Calculated properties

DFT-PBEsol predicts that the (11$\bar{2}$0) surface plane of NiAs-type titanium monoselenide in P6$_3$/mmc, no. 194 (film thickness 8.4 Å) has an average DOS within approximately ±0.2 eV of the Fermi level of 0.826 states/eV per atom.
WC gives the (100) surface plane of monoclinic MgAu$_8$Al$_2$ in C2/m, no. 12 (film thickness 13.8 Å) (remark: doubtful) an average DOS within approximately ±0.2 eV of the Fermi level of 0.230 states/eV per atom.
SG4 predicts that trigonal Hf$_3$VAl$_2$C$_2$ in P3m1, no. 156 has an average DOS within approximately ±0.2 eV of the Fermi level of 0.461 states/eV per atom.
DFT-HSE06 predicts that the (10$\bar{1}$0) surface plane of hexagonal Sc$_3$Pt$_2$Sn$_3$ in P$\bar{6}$2m, no. 189 (film thickness 19.3 Å) has an average DOS within approximately ±0.2 eV of the Fermi level of 0.379 states/eV per atom.
BEEF-vdW predicts that the (001) surface of LaNi4In6 in I-42m (14.2 Å film) has an average DOS within approximately ±0.2 eV of the Fermi level of 0.746 states/eV per atom.
DFT-HSE06 gives the (100) surface of ScPt2Si2 in P4/nmm (7.7 Å film) an average DOS within approximately ±0.2 eV of the Fermi level of 0.494 states/eV per atom.
MS1 predicts that a thin film exposing the (110) face of LaYAgCu (about 8 Å thick, with gold in place of the outermost silver) has an average DOS within approximately ±0.2 eV of the Fermi level of 0.804 states/eV per atom.
DFT-r2SCAN predicts that tetragonal FeRhCo$_2$ in I$\bar{4}$m2, no. 119 has an average DOS within approximately ±0.2 eV of the Fermi level of 0.704 states/eV per atom, a mean carrier speed at the Fermi energy of 3.985 10⁵ m/s, a spin polarization around the Fermi energy of -58.41 % and a largest atomic spin magnetic moment of 3.079 μ_B.
WC predicts that the (100) surface plane of tetragonal CuHfP$_2$ in P4/nmm, no. 129 (film thickness 10.6 Å) has an average DOS within approximately ±0.2 eV of the Fermi level of 0.345 states/eV per atom.
DFT-r2SCAN gives trigonal YSc$_2$S$_3$ in P$\bar{3}$m1, no. 164 an average DOS within approximately ±0.2 eV of the Fermi level of 0.472 states/eV per atom.
DFT-PBEsol gives the (10$\bar{1}$0) surface plane of hexagonal Y$_6$RuGa$_2$ in P$\bar{6}$2m, no. 189 (film thickness 20.0 Å) an average DOS within approximately ±0.2 eV of the Fermi level of 1.174 states/eV per atom.
DFT-HSE06 predicts that a thin film exposing the (101) face of Th$_2$Ge (about 12 Å thick, with gallium in place of the outermost germanium) has an average DOS within approximately ±0.2 eV of the Fermi level of 0.753 states/eV per atom.